First-principles data

Ti2CN in P4/mmm was studied in PBE (remark: doubtful: it includes the strain energy of another functional's geometry), where its ΔE_mix vs. Fm3̄m TiC and Fm3̄m TiN equals -35.69 meV/atom.
Within revPBE, cubic Ti₄CN₃ in Pm3̄m (remark: doubtful: it includes the strain energy of another functional's geometry) is found to have a ΔE_mix vs. Fm3̄m TiC and Fm3̄m TiN of -23.10 meV/atom.